With transition-state theory on optB88-vdW//r2SCAN+rVV10, we obtain for the reaction Co(CO)3(NO) → Co(CO)2(NO)* + CO* on bare TiN(100) surface (1.16 nm² cell, gas at 10 Pa) (remark: r2SCAN+rVV10 missed its lab check on sticking probabilities; from a constrained structure, not a true saddle; its electronic state is in doubt; the adsorbed molecule has a nearly broken bond; with estimated vibrations) a log10 k_fwd (k_fwd in s⁻¹, adsorbed reactant) at 250 °C of 6.9.

Calculations on the reaction O-H* + Hf(NEtMe)4 → O-Hf(NEtMe)3* + HNEtMe (Hf(NEtMe)4 = tetrakis(ethylmethylamido)hafnium) on a-HfO2 slab with 6.7 surface OH per nm² (1.19 nm² cell) with HSE06-D3(BJ)//r2SCAN+rVV10 (remark: r2SCAN+rVV10 missed its lab check on barriers; crowded by its periodic images; includes a rearrangement of the surface; one patch of a glass that a learned potential made) yield an activation energy E_a referenced to the adsorbed state of 0.07 eV.

With optB88-vdW//r2SCAN+rVV10, we obtain for the reaction O-H* + RuCpEt(CO)2 → O-Ru(C5H5)(CO)2* + C2H6 (RuCpEt(CO)2 = dicarbonyl(cyclopentadienyl)(ethyl)ruthenium) at a full inhibitor layer of bis(dimethylamino)dimethylsilane (bound by SiMe2(NMe2)2 + H* → SiC4H12N* + C2H7N; 2.1 per nm²) on a-SiO2 slab with 4.1 surface OH per nm² (1.45 nm² cell) (remark: not checked against measurements; a structure isn't fully relaxed; from a constrained structure, not a true saddle; one patch of a glass that a learned potential made; the slab has a lower form) a transition-state level, with the zero of energy at the separated reactants of 2.57 eV, an activation energy E_a referenced to the adsorbed state of 3.59 eV and a change in transition-state energy on inhibition, inhibited minus uninhibited, most favourable site on each surface of 2.73 eV.